Q: What does LDA give for perovskite CaTiO3 with 6 Ba for Ca and 6 Zr for Ti in 8 formula units (one quasi-random cell, stress-free) (remark: not checked against measurements; the perovskite cell's tilts and polarity may come from its cation order)?
A: The relative energy ΔE referenced to 0.25 perovskite CaTiO$_{3}$ and 0.75 perovskite BaZrO$_{3}$ is 208.3 meV per formula unit.